{"formula": "sixfold-coordinated site on the α-AlF3 (01-12) surface", "case": "reaction Al(CF3COO)* + F* + CF3COOH(g) → Al(CF3COO)2* + HF(g) at a top Al atom (originally bonded to 6 F), 1.92 nm² cell", "xc": "HSE06-D3(BJ)//r²SCAN+rVV10", "remark": "not checked against measurements; a state may be metastable", "ligand-uptake reaction energy [eV]": 0.11}